Calculated properties

At the PBE level, B2 Ir1 Os4 Ta2 Ti1 (P4/mbm) shows a ρ_calc of 17.14 g/cm3, an energy relative to the most stable decomposition products of 40 meV per atom, an atomisation energy per atom of 8.02 eV/atom and a N(E_F) of 0.23 per eV per atom.

According to HSE06, Be1 Na2 S4 Sn1 (I-4) has a calculated smallest direct band-gap energy E_g,dir of 3.45 eV.